First-principles data

Task: estimate the LAK result for platinum phosphide (Pt5P2) (space group #15) (relaxed using the r2SCAN functional, b the shortest axis and a the longest).
Answer: average Fermi velocity 4.82 ×10⁵ m/s

Q: What does DFT (r2SCAN) give for L10 VRh (cell and coordinates from the r²SCAN meta-GGA) (remark: the lattice has imaginary phonons at 295 K in one or more functionals)?
A: The average Fermi velocity is 5.36 ×10⁵ m/s.

Task: estimate the LAK result for V2GaC MAX phase (cell and coordinates from the r²SCAN meta-GGA).
Answer: average Fermi velocity 3.96 ×10⁵ m/s

Q: What does hybrid DFT (HSE06) give for Rb4Au7Sn2 (space group R-3m) (r2SCAN structure)?
A: The average Fermi velocity is 5.92 ×10⁵ m/s.

Task: estimate the LAK result for Ti2InN (space group P63/mmc) (r2SCAN structure).
Answer: average Fermi velocity 4.04 ×10⁵ m/s

Q: What does r2SCAN+SOC give for nickel copper antimonide (NiCuSb2) (space group #164) (cell and coordinates from the r²SCAN meta-GGA)?
A: The average Fermi velocity is 8.97 ×10⁵ m/s.

Q: What does r2SCAN+SOC give for L21 Ni2HfGa (cell and coordinates from the r²SCAN meta-GGA)?
A: The average Fermi velocity is 3.93 ×10⁵ m/s.

Q: What does r2SCAN+SOC give for the Ba-Sn compound BaSn (space group #63) (after r2SCAN structural relaxation, unit cell with c < a < b)?
A: The average Fermi velocity is 4.50 ×10⁵ m/s.